α-Al2O3, hafnium atom occupying an aluminum lattice site (Hf_Al), q = -1 by DFT (r2SCAN) => Hf self-force constant along the softest principal axis 29.4 eV/Å², intermediate principal on-site spring constant k_mid of hafnium 35.4 eV/Å², Hf self-force constant along the stiffest principal axis 35.4 eV/Å²